Simulation summary

According to SOGGA, the O4 W1 Zn2 (001) surface (C2/c, No. 15) (t_film = 8.7 Å) (remark: doubtful: the cells may differ in a second way, such as a distortion that only some of them made, so their differences needn't come from the stated change) has a conduction band minimum below the vacuum level of 3.58 eV.
At the r2SCAN+SOC level, the Ag1 In1 Pt1 Sc1 (110) surface (F-43m, No. 216) (t_film = 4.7 Å) shows a density of states N(E) averaged over approximately EF ± 0.2 eV of 0.667 states/eV per atom.
At the B1WC level, Cl-site O (site 2 of 4) in ordered Ga0.5Al0.5Cl2 (P21/c, No. 14) (1/16 substitution) shows a computed max. energy gap near EF of 2.482 eV, a computed electronic gap between occupied and empty levels of 1.867 eV, a cell spin magnetic moment of 1 μB and a maximum atom-resolved spin moment of 0.430 μB.
According to HSE06, Au4 In5 Sn3 (Fmm2, No. 42) has a density of states N(E) averaged over approximately EF ± 0.4 eV of 0.298 states/eV per atom.
At the PBEsol level, vanadium-site Ta in O4 Sc1 V1 (Cmcm, No. 63) (1/6 substitution) shows a ΔE_sub of -0.80 eV.
According to PBEsol, H4 K4 S3 Se1 (P1, No. 1) has an electron band mass of 0.49 m_e.
At the HSEsol level, the Ca2 Cd1 O3 (10-10) surface (P-3m1, No. 164) (t_film = 5.9 Å) shows a computed direct band gap of 2.852 eV.
At the HSE06 level, C6 Ta1 V5 (C2/m, No. 12) (remark: doubtful: it includes the strain energy of another functional's geometry) shows an enthalpy of formation of -0.56 eV/atom.
According to r2SCAN, the Ca1 In1 Pt2 (10-10) surface (P63/mmc, No. 194) (t_film = 11.8 Å) has an avg. NN distance rNN of 2.755 Å, a film thickness t from the outermost nuclear positions of 10.32 Å and a shortest nearest-neighbor distance of 2.635 Å.
At the HSE06 level, the Mn1 V10 (100) surface (C2/m, No. 12) (t_film = 13.7 Å) (remark: doubtful: it includes the strain energy of another functional's geometry) shows a surface energy σ of 2.96 J m⁻².
At the r2SCAN level, Nb-site Fe (4-fold site) in Nb3 Si2 (P4/mbm, No. 127) (dopant: Fe, 8.33%) shows a lattice parameter a of 6.670 Å, a cell length c of 3.513 Å, an average bond length at the dopant site (4 nearest neighbors) of 2.566 Å and a ΔV/V (per-atom volumes) of -1.573 %.
According to r2SCAN, Bi1 Ca8 Sb5 (I-4, No. 82) has a density of states N(E) averaged over approximately EF ± 0.4 eV of 0.591 states/eV per atom.
According to LDA, the ordered Cd0.5Hg0.5S0.5Se0.5 (11-20) surface (P3m1, No. 156) (t_film = 8.5 Å) (remark: doubtful: it includes the strain energy of another functional's geometry) has a surface energy σ of 0.34 J m⁻².
At the rVV10 level, a 2D sheet of ordered PtS0.5Se1.5 (Pm, No. 6) (2 ML) shows a cleavage energy Ecl of 0.54 J m⁻².
At the HSE06 level, ordered PdSi0.5Ge0.5Se3 (Cm, No. 8) (remark: doubtful: it includes the strain energy of another functional's geometry) shows a ΔH_mix relative to PdGeSe3 (C2/m) and PdSiSe3 (C2/m) of 0.499 meV atom⁻¹.
At the HSEsol level, Na2 O4 Pd1 Zn1 (P2/m, No. 10) shows an electron band mass of 0.58 m_e.
According to rVV10, a neutral S vacancy (site 3 of 6) in HfNbPtS6 (P3m1) (36-atom cell, from the pure elements) has a ΔEf of 2.30 eV.
According to r2SCAN+SOC, the (100) surface of Mg3La2Pd2 (C2/m) (9.6 Å film) has a density of states N(E) averaged over approximately EF ± 0.2 eV of 0.683 states/eV per atom.
At the HSE06 level, Al2 In1 Ti3 (P4/mmm, No. 123) (remark: doubtful: it includes the strain energy of another functional's geometry) shows an enthalpy of formation of -0.38 eV/atom.
According to LDA, Al5 Ir4 Ta1 (P4/mmm, No. 123) has a density of states N(E) averaged over approximately EF ± 0.2 eV of 0.253 states/eV per atom.
At the HSE06 level, Os-site Ir in H6 Li4 Os1 (R-3c, No. 167) (1/4 substitution) (remark: doubtful: it includes the strain energy of another functional's geometry) shows a ΔE_sub of 0.74 eV.
At the PBEsol level, Ag1 Cu1 H1 P1 S4 (P1, No. 1) shows an enthalpy of formation of -0.23 eV/atom.
At the vdW-DF-cx level, the C2 N3 Ti3 Zr2 (100) surface (C2/m, No. 12) (t_film = 9.0 Å) shows a density of states N(E) averaged over approximately EF ± 0.2 eV of 0.425 states/eV per atom.
According to HISS, the Cr4 V5 Zn1 (110) surface (P4/mmm, No. 123) (t_film = 6.2 Å) has a density of states N(E) averaged over approximately EF ± 0.2 eV of 0.524 states/eV per atom.
According to HSE06, Zn substituting for Li in LiSr2SiO4F (P21/m) (1 in 4) has a lattice parameter a of 6.607 Å, a lattice parameter b of 5.491 Å, a cell length c of 6.974 Å, an average bond length at the dopant site (5 nearest neighbors) of 2.168 Å and a ΔV/V (per-atom volumes) of 2.874 %.
According to r2SCAN+rVV10, Fe2 Pd1 Ti3 (P4/mmm, No. 123) has a volume of 13.5 Å³/atom.
At the HSE06 level, IrBiSb (P21/c) shows a computed energy gap of 0.23 eV.
According to r2SCAN+SOC, SnGeSi2O8 (P2/m) has a computed max. energy gap near EF of 3.406 eV and a computed electronic gap between occupied and empty levels of 3.406 eV.
According to optB86b-vdW, Ge-site Sb (site 1 of 11) in Ge11 Sn1 (Pm, No. 6) (1/44 substitution) (remark: doubtful: it includes the strain energy of another functional's geometry) has a ΔE_sub of 0.41 eV.
At the r2SCAN+rVV10 level, the Co5 Ta1 (100) surface (Cmmm, No. 65) (t_film = 3.6 Å) shows a density of states N(E) averaged over approximately EF ± 0.2 eV of 0.882 states/eV per atom and a maximum atom-resolved spin moment of 1.891 μB.
At the r2SCAN level, the Co4 Ge4 Sc1 Sn2 (001) surface (I-42m, No. 121) (t_film = 8.3 Å) shows a surface energy σ of 1.34 J m⁻².
At the HISS level, the Co1 Ni2 Pd1 (100) surface (I-4m2, No. 119) (t_film = 7.1 Å) (remark: doubtful) shows a work function φ of 4.39 eV.